Task: estimate the transition-state theory on RPBE with r²SCAN+rVV10's prefactor result for a single Pd adatom at an A step (with a square microfacet) of Al(111) (remark: the same calculation in r2SCAN+rVV10 missed its lab check on barriers; the adatom is metastable, as it's lower once it enters or rearranges the surface).
Answer: Γ<sub>edge</sub> per path for hops along the step foot at 25 °C 1900 s⁻¹, Γ<sub>edge</sub> per path for hops along the step foot at 100 °C 140000 s⁻¹, Γ<sub>edge</sub> per path for hops along the step foot at 250 °C 1.8e+07 s⁻¹ and Γ<sub>edge</sub> per path for hops along the step foot at 400 °C 2.7e+08 s⁻¹

Q: What does HSE06 ΔSCF give for an added F atom (bonded to 1 Ga at 1.91 Å and 1 In at 2.20 Å with an angle of 154°; 6.4 Å into the amorphous InGaZnO4 from the interface) at an O vacancy with added F (charge +1; 6.4 Å into the amorphous InGaZnO4 from the interface) in a stack of amorphous SiO2 on amorphous InGaZnO4 (remark: atoms' shifts narrowly missed their lab check; one small model of the interface)?
A: The F 1s peak position (binding energy, amorphous InGaZnO<sub>4</sub> VBM at zero, calibrated to one experimental peak) is 683.07 eV.

Q: What does r²SCAN on HSE06 geometries give for a substitutional calcium impurity at the zirconium site adjacent to a substitutional tantalum impurity at the zirconium site in monoclinic ZrO<sub>2</sub> (space group P2<sub>1</sub>/c) (charge 0, spin 1/2, about C1 symmetry, nucleus: O with 3 Zr at 2.04 to 2.18 Å, 2.8 Å from the atom with the most spin) (remark: this charge is never the stable one; in a test radical the isotropic part was over 25% off the all-electron value)?
A: The isotropic ¹⁷O hyperfine constant A<sub>iso</sub> is -9.69 MHz and the anisotropic ¹⁷O hyperfine coupling constant b (A∥ = a + 2b) is -9.53 MHz.

Task: estimate the RPBE ΔSCF on r²SCAN+rVV10 geometries result for a C atom (in C2H5Ga; bonded to 2 H, C and Ga) of reacted GaEt3 (split into C2H5Ga (on Pd) and 2 × C2H5 (on Pd)) on bare Pd(111) (coverage 0.95 per nm²) (remark: not checked against measurements; other products may be lower).
Answer: core-level C 1s binding-energy shift (relative to C bonded to 2 H, C and Ga in gaseous GaEt3, after adding the adsorbate-free surface's work function) -0.54 eV

Q: What does HISS give for a substitutional strontium impurity at the hafnium site in ordered Hf<sub>0.5</sub>Zr<sub>0.5</sub>O<sub>2</sub> (space group Pc) (net spin 1 μB at charge +1 and 0 μB at charge 0) (remark: the same atoms are lower as another defect; such values missed their lab check)?
A: The ΔE<sub>rel</sub> at q = +1, initial geometry q = 0 is 1.41 eV, the electron–phonon coupling strength (Huang–Rhys factor) in charge state +1, from the geometry of charge state 0 is 36, the effective phonon energy at charge +1, +1/0 configuration coordinate is 35 meV, the ΔE<sub>rel</sub> at q = 0, initial geometry q = +1 is 1.53 eV, the electron–phonon coupling strength (Huang–Rhys factor) in charge state 0, from the geometry of charge state +1 is 38 and the effective phonon energy at charge 0, +1/0 configuration coordinate is 36 meV.

Task: estimate the DFT-PBEsol result for aluminum and tungsten co-doped HfO<sub>2</sub>, monoclinic P21/c polymorph, 6.25% and 3.12% of cation sites respectively (stress-free, one quasi-random Hf29Al2WO64 cell) (remark: not checked against measurements).
Answer: shortest pseudocubic lattice parameter 5.073 angstrom, second-longest pseudocubic lattice parameter 5.130 angstrom and largest of the three pseudocubic cell lengths 5.278 angstrom

Q: What does harmonic transition-state theory on optB88-vdW//rev-vdW-DF2 give for the reaction Cu(hfac)2* + H* → Cu(hfac)* + Hhfac* on Al-terminated θ-CuAl2(001) precovered with 10.9 H per nm² (1.83 nm² cell, Hhfac: hexafluoroacetylacetone (enol), hfac: hexafluoroacetylacetonate) (remark: the same calculation in rev-vdW-DF2 missed its lab check on clean surfaces' barriers; the surface itself rearranges; the layer rearranges into a higher form than its reference, and a lower one may exist; it may split as it lands; only an estimate, as no saddle converged; may be too fast, as any rise to the separated fragments isn't counted)?
A: The common logarithm of the rate constant of the forward reaction in s⁻¹ per site, at 200 °C and unit coverages is 1.4, the common logarithm of the rate constant of the forward reaction in s⁻¹ per site, at 300 °C and unit coverages is 3.4 and the common logarithm of the rate constant of the forward reaction in s⁻¹ per site, at 400 °C and unit coverages is 4.8.

Task: estimate the r²SCAN on r²SCAN+rVV10 geometries result for a surface Ti atom (bonded to 4 O, and to O of the adsorbate; 1.5 Å below the adsorbate-free surface's top heavy atom) beside reacted MeCHO (turned into C2H5O2 (with OH from the slab, on Ti)) on surface-hydroxylated anatase TiO<sub>2</sub>(001) (4.7 OH_t/nm²) (coverage 0.78 per nm²) (remark: the real surface's full reconstruction is left out; other products may be lower).
Answer: Bader charge on Ti in the ground state 2.27 e and QTAIM charge of Ti in the presence of the core hole, including the hole's charge 2.07 e

Task: estimate the ωB97M-V//ωB97X-D3(BJ) result for the gas-phase abstraction SiH(N(CH3)2)3 + CH3 → Si(N(CH3)2)3 + CH4 (remark: this method missed its lab check on activation energies).
Answer: doublet TS enthalpy relative to isolated reactants (T = 298 K) 37.7 kJ/mol

Task: estimate the r²SCAN with a full core hole result for an O atom (neighbours Ga at 1.88 Å (which has 6 O), Ga at 1.92 Å (5 O), Zn at 1.94 Å (4 O), Zn at 2.37 Å (5 O)) in amorphous indium gallium zinc oxide with an atomic ratio of In:Ga:Zn = 3:2:1 (defect-free, quenched sample 6, 1 eV broadening, energy scale calibrated to ZnO's measured peak) (remark: such values missed their lab check; a learned potential made the glass).
Answer: O K-edge absorption onset at a cross section of 0.25 Mb 532.58 eV, O K-edge XAS centroid (528–548 eV) 538.90 eV, 1st peak energy in O K-XANES (of 3 peaks) 534.9 eV, O K-edge XAS peak position (peak 2 of 3) 537.5 eV and O K-edge XANES peak position (peak 3 of 3) 541.7 eV

Q: What does G0W0@ωB97X-D3(BJ)//ωB97X-D3(BJ) give for gaseous CoCp(CO)(SMe2) (name: carbonyl(cyclopentadienyl)(dimethyl sulfide)cobalt) (remark: not checked against measurements; a ground state's spin is unsure)?
A: The electron binding energy of occupied level 13, numbered downward from the highest with degenerate levels taken together is 14.5 eV, the electron binding energy of occupied level 14, numbered downward from the highest with degenerate levels taken together is 14.6 eV, the electron binding energy of occupied level 15, numbered downward from the highest with degenerate levels taken together is 14.6 eV, the electron binding energy of occupied level 16, numbered downward from the highest with degenerate levels taken together is 15.1 eV, the electron binding energy of occupied level 17, numbered downward from the highest with degenerate levels taken together is 15.7 eV and the electron binding energy of occupied level 18, numbered downward from the highest with degenerate levels taken together is 15.9 eV.

Q: What does DFT-r2SCAN give for F on N's site next to Li on Ga's site in wurtzite GaN (space group P63mc) (charge 0, Cs symmetry, local vibrational mode: the 4th highest of 6, in a phonon gap) (remark: its lab check passed, but had no case like this)?
A: The ω<sub>harm</sub> is 424 cm^-1 and the harmonic frequency with ⁶Li replacing ⁷Li at the defect's Li site is 432 cm^-1.

Q: What does r²SCAN+rVV10 give for the etch step CF3I(g) → CF3 (on 1 O) + I (on 1 Al), with the surface's O-Al and O-Al formed (CF3I breaking its C-I bond) on clean α-Al<sub>2</sub>O<sub>3</sub>(0001) surface (1.37 nm² cell) (remark: the saddle may be that of another motion; charges from the smooth valence density)?
A: The Bader charge of the reacting O atom at the transition state is -1.59 e, the Bader charge of the reacting Al atom at the transition state is 2.44 e, the Bader charge of the reacting C atom at the transition state is 2.57 e and the Bader charge of the reacting I atom at the transition state is -0.73 e.

Q: What does harmonic transition-state theory on optB88-vdW//rev-vdW-DF2 give for the step NiCl<sub>2</sub>* + H* → NiCl* + HCl* on Si-terminated NiSi<sub>2</sub>(111) at a pre-existing H coverage of 7.8 per nm² (1.15 nm² cell) (remark: the same calculation in rev-vdW-DF2 missed its lab check on clean surfaces' barriers; the layer rearranges into a higher form than its reference, and a lower one may exist; it may split as it lands)?
A: The common logarithm of the rate constant of the forward reaction in s⁻¹ per site, at 200 °C and unit coverages is 1.4, the common logarithm of the rate constant of the forward reaction in s⁻¹ per site, at 300 °C and unit coverages is 3.5 and the common logarithm of the rate constant of the forward reaction in s⁻¹ per site, at 400 °C and unit coverages is 5.0.

Q: What does rev-vdW-DF2 give for C<sub>6</sub>H<sub>6</sub> adsorbed on the (110) facet of tetragonal-phase MoSi<sub>2</sub> terminated by molybdenum and silicon?
A: The maximum C-C bond length within the adsorbate is 1.41 angstrom.

Task: estimate the DFT-r2SCAN result for an extra O atom in amorphous Cu50Zr50 (in one cell, at the highest saddle of the easiest endless path, with nearby atoms Zr 1.98, Zr 2.03, Zr 2.05 Å away, without zero-point energy) (remark: not checked against measurements; for H in metallic glasses such barriers are mostly above the measured ones; a learned potential made the glass).
Answer: E<sub>a</sub> per atom for permeation from triplet O<sub>2</sub>(g) -3.85 eV